compound  space group  case  theory  remark  result
amorphous phase of In-Ga-Zn-O with 2:1:1 cation stoichiometry  -  H atom (neighbours Ga at 1.57 Å (which has 3 O), Ga at 2.02 Å (4 O); nearest O at 2.52 and 2.52 Å) at an O vacancy holding one H (charge -1; as H on metal; the missing O was bonded to 1 In and 2 Ga; nearest metals Ga at 1.9 Å, Ga at 2.0 Å, In at 2.3 Å, In at 3.0 Å and Zn at 3.5 Å)  LAK on r²SCAN geometries  such values missed their lab check, which had only other elements; a learned potential made the glass; it may ionize in a larger cell; metals trap two of the electrons, and in HSE06 such forms are almost never as stable as charge +1  nuclear quadrupole coupling constant C_Q of ²H 0.089 MHz; asymmetry η$_Q$ of the quadrupole coupling tensor 0.10
first transition state in the aqueous oxidation of the Si-P bond of SiH2(OH)-PH2 (a cluster model of phosphorus-doped silicon) by peracetic acid with HF  -  3 further explicit waters, etchant at 1 mol/L, its parts already together, multistep oxidation; at this point: Si-O forms and H transfer  B3LYP-D4/C-PCM  -  Si-P bond distance (bond to the leaving group) 2.270 Å; imag. freq. (abs. value) 315 1/cm; interatomic distance r(Si-O) for the developing bond 2.070 Å; ∠(forming bond, bond to LG) 88 degrees
rearranged form of amorphous Si3N4 with NH2 and NH, then modified (added HF: 5.2 per nm²)  -  recoil ejection of NH3 from the surface, kick along the outward normal to the group NH3 as a whole, which has no covalent bonds to the surface and whose N lies 2.21 Å below the highest atom, 1.16 nm² cell at 0 K, one trajectory after a recoil of 0.5899 eV  r²SCAN molecular dynamics  may be off, as the trajectory didn't conserve energy well; a learned potential made the glass  mag. moment on the NH$_3$ (atomic spheres, 181.3 fs) 0.00 μ_B; mag. moment on the NH$_3$ (atomic spheres, 214.3 fs) 0.00 μ_B
Ge–O bond cleavage in Ge(OH)F$_2$-OGe(OH)$_3$ (a cluster model of GeO$_2$) by HF$_2$⁻ in aqueous solution  -  3 additional explicit water molecules, 1 M etchant, associative mechanism  LC-ωPBE-D3(BJ)/SMD//B3LYP-D4  this method missed its lab check; no saddle was found, so a constrained structure stands in for it  relative Gibbs energy of TS1 (Ge-O formation, 25 °C, separated reactants taken as zero) 14.8 kJ mol⁻¹
elementary step SiHCl$_3$* → SiCl$_3$* + H* on the Si termination of NbSi$_2$(10-12) at 6.5 nm⁻² Br precoverage  -  in-plane cell area 1.53 nm²  harmonic transition-state theory on r²SCAN+rVV10//rev-vdW-DF2  the same calculation in rev-vdW-DF2 missed its lab check on clean surfaces' barriers; the barrier may be too high, as the path starts above the reactants' lowest state; the surface itself rearranges; the layer rearranges into a higher form than its reference, and a lower one may exist; may be too fast, as any rise to the separated fragments isn't counted  log10 γ (reaction probability per gas-phase collision with the surface, no blocking by the layer, 300 °C) -13.9
clean ZnO(10-10) surface (wurtzite, B4)  -  reaction AlMe3 → AlMe2* + Me* (dissociative adsorption), A = 1.34 nm² per surface cell  r²SCAN+rVV10  -  zero-point energy correction to the activation energy from the adsorbed state -0.02 eV; change in the transition-state energy on including ZPE, versus separated reactants -0.01 eV; zero-point energy correction to the adsorption energy before reaction 0.01 eV; ΔZPE of reaction (separated reactants → product) 0.00 eV
interstitial H near the interface of ZrO$_2$/SiO$_2$ on Si(001)  -  0.7 Å into the amorphous SiO2 from interface 1, the upper (001) face of Si against SiO2, bonded to 2 Si at charge +1, bonded to 1 Zr at charge -1  TASK  one site in one model; one charge is only metastable; its depth differs with its charge; the same calculation in HSE06 missed its lab check  trap energy E$_T$ − E$_V$ for the +1/-1 transition, referenced to the Si valence band -0.26 eV
MoSi$_2$ (moly disilicide)  I4/mmm, no. 139  brittle cleavage along a (001) sheet of Cu solutes occupying Mo lattice sites, C11b structure, 2.44 Cu per nm² or 1 per 4 primitive cells of the plane, charge-neutral cell, cleaved between atomic planes 1.33 Å apart, Si-terminated on both sides  RPBE on rescaled r²SCAN geometries  not checked against measurements  relaxed ΔW$_{sep}$ per Cu atom (bulk-to-surface E$_{seg}$, negative if embrittling) -1.96 eV; relative change in relaxed work of separation with respect to the pure crystal -17.4 %; relaxed work of separation W$_{sep}$ (both surfaces combined) 3.59 J m⁻²
(2×1)-reconstructed Si$_{0.5}$Ge$_{0.5}$(100) surface with each dimer atom terminated by one hydrogen atom  -  etch step (*Ge)(*Si)(*SiH)Ge(OH) + H2O(g) + H2O(g) → (*Ge)(*SiH)Ge(OH)2 + *SiH + H2O(g) (H2O breaking the Ge-Si back bond, with a second H2O as the proton's relay), Ge site, starting neighbours O 1.81 Å, Si 2.40 Å, Si 2.48 Å, Ge 2.45 Å, the 2.40 Å bond breaks, 1.22 nm² surface cell  transition-state theory on HSE06-D3(BJ)//r²SCAN+rVV10 with a ωB97M-V cluster correction  r2SCAN+rVV10 missed its lab check on barriers; one random arrangement of the alloy  log10 of the rate constant in s⁻¹ for passage from the adsorbed state through the TS at 25 °C -24.9; log10 of the rate constant in s⁻¹ for passage from the adsorbed state through the TS at 250 °C -9.4; log10 of the rate constant in s⁻¹ for passage from the adsorbed state through the TS at 600 °C -1.2
Ru/o-HfO$_2$/Ru stack in short circuit ((111)-oriented Pca2_1 film, (0001)-oriented metal)  -  6 cation planes thick, hcp Ru strained to fit the film, abrupt single-domain model, polarization counted from cubic fluorite, with 1/2 O added for each outermost cation at its top interface, polarized away from the top interface  RPBE on r²SCAN+rVV10 geometries  not checked against measurements  out-of-plane electric field E$_{film}$ (negative if opposed to the polarization P) -2.1 MV/cm
aqueous-phase scission of the aluminum–nitrogen bond in AlF$_2$(H$_2$O)-NHAl(OH)$_2$(H$_2$O) (a molecular model for AlN) by H$_3$PO$_4$  -  3 added explicit waters, c(etchant) = 1 mol/L, via initial addition of the new group to the metal  ωB97M-V/SMD//B3LYP-D4  this method missed its lab check; includes the metal's uptake of water; the metal may hold too few waters; forms with a further bridge, which can be much lower, were left out  reactant complex (RC) electronic energy relative to infinitely separated reactants -126.0 kJ mol⁻¹; electronic energy of the Al–O bond-forming first transition state with respect to the separated reactants -102.1 kJ mol⁻¹; electronic energy of the intermediate (bond intact, new non-water ligand on the metal) relative to separated reactants -138.1 kJ mol⁻¹; electronic energy of the exit-channel complex relative to the separated-reactant asymptote -189.4 kJ mol⁻¹
bare α-Al2O3(0001)  -  O atom (bonded to W, and to Al of the surface) of intact adsorbed WOCl4, coverage 0.73 per nm²  r²SCAN ΔSCF on r²SCAN+rVV10 geometries  its lab check passed, but had no case like this; partly dissociated, with a bond stretched by over 18%; at best metastable, as a reacted form is lower; a bond of the surface opens; less sure, as electrons probably drifted into a level that the hole pulls down  O 1s binding energy (referenced to the vacuum level of the adsorbate-free surface, calibrated to one measured line) 537.51 eV; O 1s CLS relative to the substrate component 2.17 eV; O 1s XPS shift due to final-state effects, measured from the substrate's own peak -1.00 eV
hydrogen loss from adsorbed CH$_3$OH (CH$_3$OH* → CH$_2$OH* + H*) on the Ir(211) slab carrying 1.6 preadsorbed C5H4Me groups per nm²  -  in-plane cell area 1.82 nm²  r²SCAN+rVV10//rev-vdW-DF2  the same calculation in rev-vdW-DF2 missed its lab check on clean surfaces' barriers; any barrier to entering the layer is left out  apparent activation energy relative to the gas-phase reactant -0.46 eV
clean Al(111) single-crystal surface  -  ordered monolayer of the phosphonic acid C10H6F17O3P (R-PO(OH)2 → RPO3H* + ½ H2, R = 1H,1H,2H,2H-perfluorodecyl), grafting density 2.42 molecules/nm², 1 per simulation cell  optB88-vdW on rev-vdW-DF2 geometries  not checked against measurements; a thicker slab binds a little more weakly  average reaction energy per adsorbate (uncoated surface and gas as reference, negative = favourable) -3.73 eV
VN  P-6m2  Mo migration by the vacancy mechanism, on V's site, paired with a vacancy of V  r²SCAN  this method missed its lab check  activation energy for diffusion with a frozen-in vacancy concentration 2.78 eV
amorphous HfO$_2$ on an amorphous InGaZn$_4$O$_7$ substrate  -  O atom (bonded to 1 H at 0.99 Å and 3 Hf at 2.14 to 2.40 Å; bonded to the added H; 2.6 Å into the amorphous HfO2 from the interface) at interstitial H (charge +1; 1.8 Å into the amorphous HfO2 from the interface) in a stack  HSE06 ΔSCF  atoms' shifts narrowly missed their lab check; one small model of the interface  O 1s binding energy shift with respect to the same atom without the defect 2.14 eV